Computed values

1. AlI<sub>3</sub> adsorbed on (110)-oriented, Al/Rh-terminated RhAl after prior adsorption of 4.9 I atoms per nm², slab area 1.01 × 10⁻¹⁴ cm² per cell: r2SCAN+rVV10//rev-vdW-DF2 (remark: the same calculation in rev-vdW-DF2 missed its lab check on clean surfaces; an adsorbed state may be short-lived) adsorption energy ΔE<sub>ads</sub> (exothermic negative) -0.62 eV
2. octafluorocyclobutane adsorbed on hydroxylated β-Ga2O3(010), with 5.8 terminal OH and 5.8 bridging OH per nm², molecularly adsorbed at 0.73 per nm²: ωB97M-V//r2SCAN+rVV10 (remark: not checked against measurements) adsorbate binding energy E<sub>b</sub> (more negative = stronger binding) -0.57 eV
3. NH<sub>3</sub>* on Mo(110) at an acac precoverage of 1.7 nm⁻², 1.75 nm² cell, acac: acetylacetonate: r2SCAN+rVV10//rev-vdW-DF2 (remark: the same calculation in rev-vdW-DF2 missed its lab check on clean surfaces; the search may have missed a lower arrangement of the layer) adsorption energy ΔE<sub>ads</sub> (exothermic negative) -1.12 eV
4. C2H2 adsorbed on Al-terminated Ni2Al3(10-11): r2SCAN+rVV10//rev-vdW-DF2 (remark: the same calculation in rev-vdW-DF2 missed its lab check) adsorption energy ΔE<sub>ads</sub> (exothermic negative) -3.10 eV, reaction energy of formation from gaseous CH<sub>4</sub> and gaseous H<sub>2</sub> 1.81 eV
5. F<sub>2</sub> adsorbate on bixbyite In<sub>2</sub>O<sub>3</sub>(111) bearing 3.4 bridging F per nm² from fluorination, molecularly adsorbed at 0.56 per nm²: HSE06-D3//r2SCAN+rVV10 (remark: not checked against measurements; at best metastable, as a reacted form is lower in r2SCAN+rVV10) adsorbate binding energy E<sub>b</sub> (more negative = stronger binding) 0.15 eV
6. atomic N adsorbed on GaN(10-10), with one OH on each top Ga and one H on each top N, coverage of 1.01 nm⁻²: r2SCAN+rVV10 (remark: not checked against measurements; at best metastable, as a reacted form is lower in r2SCAN+rVV10; a bond of the surface opens) adsorbate binding energy E<sub>b</sub> (more negative = stronger binding) -1.09 eV, adsorption energy referenced to half a gas-phase N<sub>2</sub> molecule 3.71 eV
7. EtSH adsorbed on bare Si(111), with adatoms and rest atoms (2×2), molecularly adsorbed at 0.65 per nm²: ωB97M-V//r2SCAN+rVV10 (remark: the same calculation in r2SCAN+rVV10 missed its lab check; at best metastable, as a reacted form is lower in r2SCAN+rVV10) adsorbate binding energy E<sub>b</sub> (more negative = stronger binding) -0.82 eV
8. Zr(NEtMe)4 adsorbed on bare hexagonal La2O3(0001), molecularly adsorbed at 0.83 per nm²: ωB97M-V//r2SCAN+rVV10 (remark: not checked against measurements) adsorbate binding energy E<sub>b</sub> (more negative = stronger binding) -2.91 eV
9. RuCp2 adsorbed on bare Ge(111), with adatoms and rest atoms (2×2), molecularly adsorbed at 0.60 per nm²: RPBE-D3//r2SCAN+rVV10 (remark: the same calculation in r2SCAN+rVV10 missed its lab check) adsorbate binding energy E<sub>b</sub> (more negative = stronger binding) -0.52 eV
10. AlH<sub>2</sub>(CH<sub>3</sub>) adsorbate on Al/Cu-terminated η2-CuAl(001) slab (axes b < c < a): optB88-vdW//rev-vdW-DF2 (remark: the same calculation in rev-vdW-DF2 missed its lab check) adsorption energy ΔE<sub>ads</sub> (exothermic negative) -2.23 eV, energy of formation from Al(s), CH<sub>4</sub>(g) and H<sub>2</sub>(g) -0.82 eV
11. N<sub>2</sub>H<sub>4</sub> on Cp-precovered Rh(111) (1.9 Cp/nm²), slab area 1.57 × 10⁻¹⁴ cm² per cell: r2SCAN+rVV10//rev-vdW-DF2 (remark: the same calculation in rev-vdW-DF2 missed its lab check on clean surfaces; the slab's lower magnetic state isn't used) adsorption energy ΔE<sub>ads</sub> (exothermic negative) -1.36 eV
12. clean β-Si<sub>3</sub>N<sub>4</sub>(10-10) with an adsorbed N atom, coverage of 0.76 nm⁻²: r2SCAN+rVV10 (remark: not checked against measurements; a bond of the surface opens) adsorbate binding energy E<sub>b</sub> (more negative = stronger binding) -4.20 eV, adsorption energy referenced to half a gas-phase N<sub>2</sub> molecule 0.59 eV
13. CH<sub>3</sub>OH on the hfac-covered Ir(111) surface (1.9 hfac nm⁻²), 1.61 nm² cell, hfac: hexafluoroacetylacetonate: r2SCAN+rVV10//rev-vdW-DF2 (remark: the same calculation in rev-vdW-DF2 missed its lab check on clean surfaces) adsorption energy ΔE<sub>ads</sub> (exothermic negative) -1.23 eV
14. RuCp2 adsorbed on bare IrO2(110), coverage 0.83 per nm², intact: rev-vdW-DF2 (remark: the same calculation in r2SCAN+rVV10 missed its lab check; partly dissociated, with a bond stretched by over 18%; distant slab atoms move, so it may depend on the cell's size; the thin slab distorts) adsorbate binding energy E<sub>b</sub> (more negative = stronger binding) -2.74 eV
15. O<sub>3</sub> adsorbed on ethylbenzene-precovered Ru(10-15) (1.8 PhEt/nm²), 1.69 nm² cell, PhEt: ethylbenzene: r2SCAN+rVV10//rev-vdW-DF2 (remark: the same calculation in rev-vdW-DF2 missed its lab check on clean surfaces; includes a transfer of charge that depends on the cell, and is probably overstated; an adsorbed state may be short-lived; only a state on top of the layer, and a chemisorbed one may have been missed; it may split as it lands) adsorption energy ΔE<sub>ads</sub> (exothermic negative) -1.30 eV
16. Ni(dmap)2 adsorbed on Ni/Si-terminated NiSi(111) precovered with 3.9 CH3 per nm², 1.54 nm² cell, dmap: 1-dimethylamino-2-propoxide: rev-vdW-DF2 (remark: this method missed its lab check on clean surfaces; a bond is so stretched that an adsorbate may be little more than its pieces) adsorption energy ΔE<sub>ads</sub> (exothermic negative) -2.64 eV